WC run on monoclinic Na₂MgZrSe₄ (#10) (remark: doubtful) finished: electron effective mass m* = 0.45 m0
PET-OMAD-S (machine-learned potential) run on monoclinic ordered In₀.₅Al₀.₅Se (#9) finished: G_Hill = 14.50 GPa, Young's modulus (Voigt–Reuss–Hill average) = 36.25 GPa, Poisson's ratio (Voigt–Reuss–Hill average) = 0.250, isotropic aggregate VP = 2.996 km s⁻¹, aggregate shear-wave velocity VS = 1.730 km s⁻¹, ΘD (elastic) = 193.8 K